Simulation summary

When the Mn-Ni compound Mn₂Ni in I4/mmm is calculated with PET-OMat-S (machine-learned potential) (remark: not the ground state), the Hill shear modulus is 57.62 GPa, the aggregate Young's modulus Y (VRH) is 147.6 GPa, the c11 is 203.3 GPa, the c12 is 11.84 GPa, the c13 is 99.69 GPa and the c33 is 228.6 GPa.
When cubic diamond (carbon) is calculated with WC, the Hill shear modulus is 508.4 GPa, the aggregate Young's modulus Y (VRH) is 1098 GPa, the c11 is 1021 GPa, the c12 is 141.8 GPa and the c44 is 560.0 GPa. Experimentally, it has a shear modulus of 530 GPa (diamond), a Young's modulus of 1000 GPa (diamond, type IIa), a C11 of 1076.4 GPa (cubic, 298 K), a C12 of 124 GPa (diamond, single crystal, 298 K, adiabatic) and a C44 of 576.8 GPa (diamond structure).
When the cobalt platinum silicide Co₃PtSi₄ in R3 is calculated with GFN1-xTB (tight binding), the Hill shear modulus is 49.86 GPa, the aggregate Young's modulus Y (VRH) is 134.3 GPa, the c11 is 221.8 GPa, the c12 is 124.0 GPa, the c13 is 110.4 GPa and the c33 is 186.5 GPa.
When cinnabar (HgS) in P3221 is calculated with r2SCAN+rVV10, the Hill shear modulus is 14.09 GPa, the aggregate Young's modulus Y (VRH) is 35.47 GPa, the c11 is 40.78 GPa, the c12 is 10.89 GPa, the c13 is 17.49 GPa and the c33 is 50.59 GPa. In experiments on it, the C11 is 35.36 GPa (cinnabar, single crystal), the C12 is 7.02 GPa (cinnabar, single crystal), the C13 is 8.66 GPa (α (cinnabar), single crystal, constant electric field) and the C33 is 50.92 GPa (α (cinnabar), single crystal, constant electric field).
We ran PET-MAD-S 1.6 (machine-learned potential) on Cd5Se4Te in I-4m2 and found that its Hill shear modulus is 15.62 GPa, its aggregate Young's modulus Y (VRH) is 42.04 GPa, its c11 is 71.18 GPa, its c12 is 26.31 GPa, its c13 is 39.17 GPa and its c33 is 56.17 GPa.
We ran EAM (force field) on CoPtNi2 in R3m and found that its Hill shear modulus is 60.88 GPa, its aggregate Young's modulus Y (VRH) is 164.1 GPa, its c11 is 279.0 GPa, its c12 is 142.2 GPa, its c13 is 121.0 GPa and its c33 is 290.7 GPa.
When the yttrium scandium nitride YSc₂N₃ in P3̄m1 is calculated with DFT-PBE (remark: doubtful), the Hill shear modulus is 134.3 GPa, the aggregate Young's modulus Y (VRH) is 322.9 GPa, the c11 is 361.2 GPa, the c12 is 93.44 GPa, the c13 is 85.13 GPa and the c33 is 375.6 GPa.
We ran SevenNet-l3i5+D3(BJ) (machine-learned potential) on YAlN2 in P3m1 and found that its Hill shear modulus is 40.56 GPa, its aggregate Young's modulus Y (VRH) is 110.8 GPa, its c11 is 203.1 GPa, its c12 is 88.39 GPa, its c13 is 106.7 GPa and its c33 is 244.7 GPa.